Task: estimate the r2SCAN+rVV10 result for anatase TiO₂ co-doped with 1 Be substituting for Ti and 2 interstitial H per 16 formula units (stress-free P1 structure, lowest-energy arrangement identified) (remark: not checked against measurements).
Answer: average length of the bonds to titanium 1.944 angstrom, smallest nearest-neighbor distance around Ti 1.795 angstrom, CN_eff(Ti) 5.9, largest titanium shift from the ideal position 0.14 angstrom, average length of the bonds to beryllium 1.545 angstrom and smallest nearest-neighbor distance around Be 1.515 angstrom

Q: What does r²SCAN give for migration of the Ag interstitial in HfO₂ (space group Pca2₁) (path: the lowest for long-range travel along one line, charge +1) (remark: not checked against measurements)?
A: The activation energy for migration is 1.25 eV.

Task: estimate the rev-vdW-DF2 result for CH₃CH₂CH₂CH₂* → CH₃CH₂CH₂CH* + H* on N/Ti-terminated TiN(100) (remark: not checked against measurements).
Answer: Δ_rE for separately adsorbed species 1.34 eV

Q: What does ωB97M(2)//PBE0-D3(BJ) give for the gas-phase reaction Mo(OEt)6 + NH3 → Mo(NH2)(OEt)5 + EtOH (remark: not checked against measurements; the barrier from the reactants' complex may be much higher)?
A: The one-step enthalpic barrier at 298 K, measured from the isolated reactants is 94.0 kJ/mol.

Task: estimate the r2SCAN-D4//ωB97X-D3(BJ) result for Br⁻ production by DEA to gas-phase MoCl₃Br with MoCl₃ as the neutral fragment (remark: not checked against measurements).
Answer: 0 K thermochemical limit for the reaction -0.24 eV

Q: What does r²SCAN give for amorphous InGaZnO₄ with one O atom replaced by F (nearest neighbors of the original O atom: Ga (1.89 Å), Zn (2.07 Å), In (2.13 Å), Zn (2.15 Å), E_F = E_C, vs. ½F₂ and ½O₂) (remark: a learned potential made the glass; not checked against measurements; one site in one model)?
A: The energy required to form the defect in charge state +1 is -1.15 eV.

Task: estimate the ωB97X-D3(BJ) result for an intermediate in the gas-phase ligand-exchange reaction AlCl₃ + BH₃ → AlHCl₂ + BH₂Cl (spin singlet, original and newly formed bonds coexisting).
Answer: boron–chlorine distance for the bond that the reaction forms 2.02 angstrom and Mayer bond order of the B–Cl bond formed in the reaction 0.63

Task: estimate the r²SCAN result for the Ga–F complex (GaSi–FC) in 4H-SiC (space group P6₃mc) (4H polytype, charge state 0, point group Cs).
Answer: length of the defect's F-Si bond 1.650 angstrom and net integrated spin magnetization 0 μ_B

Task: estimate the rev-vdW-DF2 result for the band of the O-H stretch of hydrogen-bonded OH bonded to Si (one mode per cell) at the reacting site after the step O-H* + Hf(NEtMe)4 → O-Hf(NEtMe)3* + HNEtMe on α-cristobalite SiO2(101) with 4.9 single silanols per nm² (1.6 nm² cell) (remark: such values missed their lab check in r2SCAN+rVV10; the product may have lower forms).
Answer: ω_harm 2272 1/cm

Q: What does LC-ωPBE-D3(BJ)/SMD//B3LYP-D4 give for the reaction of H₃O⁺(aq) with the SiO₂ model cluster SiF₃-OSiF₃ that hydrolyzes the Si–O bond (3 added explicit waters, c(etchant) = 1 mol/L, along the associative path) (remark: this method missed its lab check; probably too high, as the hydronium must stay beside the bond)?
A: The Gibbs free energy of activation ΔG‡ at 25 °C for the greatest climb from the reactants or any previously reached minimum is 68.7 kJ/mol and the log10 of the reaction rate per bond in 1/s from the Eyring equation at 25 °C with 1 M etchant is 0.8.

Task: estimate the DD-PBE0 result for substitutional F at the O site in a-InGaZnO with In:Ga:Zn = 3:1:2 (at an O site with original In–O bond lengths of 2.09, 2.10 and 2.15 Å) (remark: a learned potential made the glass; not checked against measurements; one site in one model).
Answer: energy of reaction of ½F₂ with the oxygen vacancy of charge 0 to give a filled site of charge +1 (Fermi level at the bottom of the conduction band, negative if energetically favourable) -4.18 eV and energy of reaction of ½F₂ with the oxygen vacancy of charge +2 to give a filled site of charge +1 (Fermi level at the bottom of the conduction band, negative if energetically favourable) -4.03 eV

Q: What does LAK on r2SCAN geometries give for an O atom (bonded to 1 In, 2 Ga and 1 Zn; 2.40 Å from the defect) at an O vacancy holding two H (charge +2; as one H on metal and a hydroxyl; the missing O was bonded to 1 Ga and 3 Zn; nearest metals Zn at 1.8 Å, Zn at 1.9 Å, Zn at 2.1 Å, Ga at 2.4 Å and In at 3.4 Å) in amorphous phase of In-Ga-Zn-O with 1:2:1 cation stoichiometry (remark: such values missed their lab check; a learned potential made the glass)?
A: The C_Q (e²qQ/h) of ¹⁷O is -3.01 MHz.

Q: What does a collision-limit estimate on PBE0-D3(BJ) give for the gas-phase reaction GeCl3(SMe) → GeCl3 + SMe (remark: not checked against measurements)?
A: The log₁₀ of the upper-bound high-pressure-limit rate coefficient in s⁻¹ at 200 °C is -13.1, the log₁₀ of the upper-bound high-pressure-limit rate coefficient in s⁻¹ at 300 °C is -7.5 and the log₁₀ of the upper-bound high-pressure-limit rate coefficient in s⁻¹ at 400 °C is -3.6.

Task: estimate the DD-PBE0 on HSE06 geometries result for the O–vacancy complex (Oᵢ–V_{Si}) in diamond cubic Si (charge +1, spin 1/2, about C2v symmetry, nucleus: O with 2 Si at 1.71 Å, part of the defect, 3.23 Å from the atom with the most spin).
Answer: ¹⁷O hyperfine coupling (A_xx + A_yy + A_zz)/3 -71.3 MHz, ¹⁷O anisotropic HFCC A_aniso (A∥ = A_iso + 2A_aniso) -1.25 MHz, e²qQ/h for ¹⁷O -6.52 MHz and Voronoi spin population of the atom 0.057 electrons

Task: estimate the r2SCAN+rVV10 result for lone tin atom on a free-standing one-layer 1H-WSe₂ membrane with a top-side Se vacancy dimer (at the highest point of the minimum-energy path through the sheet).
Answer: signed height from the midplane of the layer, positive above -1.68 angstrom, Bader charge on the Sn atom 0.76 e, Hirshfeld spin population of Sn, N↑ − N↓ 0.00 μ_B, total spin moment of the cell 0 μ_B, minimum Sn–Se separation 2.40 angstrom and minimum Sn–W separation 2.59 angstrom

Q: What does PBEsol give for rutile TiO₂–SiO₂ with (101) superlattice ordering (1/3 cation-layer period, stress-free, P21 symmetry) (remark: not checked against measurements)?
A: The calculated band gap is 1.59 eV.